{"formula": "monoclinic Ca₂La₄CoNi₃", "sg": "Cm", "xc": "HSE", "calculated band gap Eg [eV]": 0.00}
{"formula": "tetragonal Ga₄SnSb₂Te", "sg": "I-42m", "case": "P = 2 GPa", "xc": "GGA-PBEsol", "cell volume per atom [Å³ per atom]": 27.9}